Computed values

Compound; Symmetry; Case; Theory; Remark; Highest zone-center phonon frequency [cm-1]
Fe3Sr2O5; Cmmm; at the lattice parameters of Sr2Cu3O5; PET-OMat-S (machine-learned potential); without LO-TO splitting; 641
Ga5P2Sb3; R3m; -; DFT-r2SCAN; without LO-TO splitting; 352